Computed values

compound	space group	system	expt.	theory	remark	result
(100)-oriented orthorhombic ordered Hf0.25Ti0.75 surface	Imm2	7.5 Å film	-	DFT (PBE)	-	density of states within about 0.2 eV of the Fermi level 1.108 states/eV per atom
tetragonal Nb5Te4	I4/m	neutral tellurium vacancy (VTe), 27-atom cell, Te-rich	-	DFT (PBE)	doubtful: it includes the strain energy of another functional's geometry	formation energy 2.50 eV
monoclinic ordered Sn0.5Ge0.5Te0.25Se0.75	Cm	-	-	DFT (r2SCAN)	-	mean distance from Te to its 6 nearest neighbours 3.106 Å; mean distance from Se to its 6 nearest neighbours 3.001 Å
(110)-oriented rock-salt AgCl surface	Fm-3m	15.4 Å film	-	DFT (PBEsol)	-	surface energy 0.38 J/m2
(100)-oriented orthorhombic SnMg surface	Pmmn	7.1 Å film	-	DFT-LDA	-	work function 4.64 eV
monoclinic ordered Ga0.4Al0.6P	Cm	tin substitutional on gallium (SnGa), 1 in 6	-	MS2	doubtful: it includes the strain energy of another functional's geometry	substitution energy 1.82 eV
(010)-oriented orthorhombic Ga2InP2As surface	Imm2	8.0 Å film	-	DFT (PBEsol)	-	surface energy 0.72 J/m2
SiGe	P3m1	-	-	DFT (PBEsol)	-	lattice constant a 3.915 Å; lattice constant c 6.455 Å
(11-20)-oriented rhombohedral ordered Cs0.5Na0.5F surface	R-3m	3.8 Å film	-	DFT (PBEsol)	-	surface energy 0.19 J/m2
ZrNbO4	P-4m2	-	-	AM05	doubtful	density of states within about 0.4 eV of the Fermi level 0.506 states/eV per atom
CdZnS2	P3m1	Se substituting for S (next to 3 Cd and 1 Zn), 1 in 18	-	HSE06@PBE	-	computed widest gap near the Fermi level 2.315 eV; computed gap between filled and empty levels 2.315 eV
orthorhombic ordered WS1.5Se0.5	Pmn21	atomically thin sheet, 2 layers	-	HSE03	doubtful	ionization energy 5.07 eV
rhombohedral ScInO3	R32	neutral scandium-on-indium antisite defect (ScIn), 40-atom cell	-	DFT (r2SCAN)	-	computed widest gap near the Fermi level 3.500 eV; computed gap between filled and empty levels 3.500 eV
trigonal MoHfS3Te	P3m1	neutral sulfur vacancy (VS) (site 3 of 3), 24-atom cell	-	DFT (PBE)	doubtful: the average over energy may be far from the value at the Fermi level itself, and can even change the other way	density of states within about 0.4 eV of the Fermi level 0.347 states/eV per atom
cuprite (Cu2O)	-	palladium substitutional on copper (PdCu), 1 in 16	-	DFT (r2SCAN)	doubtful: it includes the strain energy of another functional's geometry	substitution energy 0.51 eV
ilmenite-type TiZnO3	-	neutral lithium interstitial defect (Li(i)), 40-atom cell, from the pure elements	-	DFT (PBEsol)	-	formation energy -0.28 eV
orthorhombic ordered TiTa0.5Nb0.5Ni2Al4	Fmm2	-	-	DFT (PBE)	-	formation energy -0.31 eV/atom
orthorhombic SnCa2	-	-	-	revPBE	-	computed gap between filled and empty levels 0.062 eV
scotlandite (PbSO3)	-	(010) surface, 8.0 Å film	-	MACE-MPA-0 (machine-learned potential)	-	surface energy 0.26 J/m2
cubic SnZrSrBaO6	F-43m	-	-	DFT-LDA	-	volume 13.8 Å³/atom
(10-10)-oriented hcp Zr surface	-	13.8 Å film	Zr (α, P63/mmc): work function = 4.05 eV	DFT (PBE)	-	work function 3.77 eV
(100)-oriented orthorhombic ordered W0.5Mo0.5N surface	Imm2	8.6 Å film	-	DFT (PBE)	-	work function 4.41 eV
monoclinic ordered Hf0.5Zr0.5Br2Cl2	P2	-	-	DFT (r2SCAN)	doubtful: it includes the strain energy of another functional's geometry	energy of mixing from HfZrCl8 and HfZrBr8 in the P2 structure 0.155 meV/atom
orthorhombic ordered Mg0.25Zn0.25Cd0.5F2	Immm	-	-	DFT (PBEsol)	-	volume 13.3 Å³/atom
(110)-oriented orthorhombic Ag2Sr surface	Imma	6.2 Å film	-	DFT (PBE)	-	work function 3.26 eV
PdPt3	Pm-3m	(111) surface, 9.1 Å film	-	MACE-MPA-0 (machine-learned potential)	-	surface energy 1.62 J/m2
Ni2B	I4/mcm	(101) surface, 4.8 Å film	-	vdW-DF2	doubtful: it includes the strain energy of another functional's geometry	surface energy 1.57 J/m2
HfZr3Si3Ge	Pm	-	-	PET-OMAD-S (machine-learned potential)	-	elastic Debye temperature 433.5 K
hcp Ag	P63/mmc	neutral B interstitial, under -0.75% of biaxial strain in the (0001) plane, 36-atom cell, from the pure elements	-	PET-OMat-S (machine-learned potential)	-	formation energy 2.09 eV
cubic Sn3La4	I-43d	-	-	DFT (PBEsol)	-	volume 32.3 Å³/atom
trigonal Al3Cu2	P-3m1	germanium substitutional on aluminum (GeAl) (11-fold site), under +1.6% of biaxial strain in the (0001) plane, 1 in 27	-	DFT-LDA	-	density of states within about 0.4 eV of the Fermi level 0.296 states/eV per atom
(11-20)-oriented rhombohedral ZnBe3S2Se2 surface	R3m	3.6 Å film	-	hybrid DFT (HSE06)	-	computed smallest direct gap 4.881 eV